Computed values

stibnite Sb2S3 in Pnma, interstitial Ag, in the growth that favours it most, with chemical potentials relative to the elements of 0 eV for Ag by r²SCAN+rVV10 with HSE06 band edges (remark: a lower state may be missing; not checked against measurements) -> formation energy at the VBM for charge state +3 -0.97 eV, formation energy at the VBM for charge state +2 -0.14 eV, formation energy at the VBM for charge state +1 -0.34 eV, formation energy at the VBM for charge state 0 1.20 eV, formation energy at the VBM for charge state -1 2.31 eV, defect formation energy at mid-gap 0.57 eV